Computed values

* a regular Ge-Ge bond with added 2 F near the interface of GeO2 on Ge(001), 1.1 Å into the Ge from interface 1: HSE (remark: one site in one model; not checked against measurements) binding energy (positive if bound) relative to 2 separate atoms of interstitial F 7.5 Å into the Ge (Fermi level at the VBM of Ge) 2.73 eV, binding energy (positive if bound) relative to 2 separate atoms of interstitial F 7.5 Å into the Ge (Fermi level at mid-gap of Ge) 2.48 eV, binding energy (positive if bound) relative to 2 separate atoms of interstitial F 7.5 Å into the Ge (Fermi level at the CBM of Ge) 1.81 eV